Calculated properties

compound	symmetry	system	theory	single-atom (Einstein) wavenumber (stiffest axis, with all other atoms held) [cm-1]	single-atom (Einstein) wavenumber (middle axis, with all other atoms held) [cm-1]	single-atom (Einstein) wavenumber (softest axis, with all other atoms held) [cm-1]
4H-SiC	P63mc	C on Si's site next to O on C's site, 4H polytype, charge 0, Cs symmetry, atom: the defect's C, with 3 C as neighbours	r2SCAN meta-GGA	758	750	403
diamond cubic Si	Fd-3m	H in an interstitial position adjacent to a substitutional S dopant, charge +1, C3v symmetry, atom: the defect's H, with 1 Si as neighbours	r2SCAN meta-GGA	1948	792	784